Calculated properties

CaScSe2, (100) film, about 8 Å thick ({110} on the underlying cubic axes), with Mg for the outermost Ca / WC / electron work function 3.5 eV
CoNi (P-3m1), (10-11) facet, film thickness 4.1 Å / PBEsol / electron work function 4.7 eV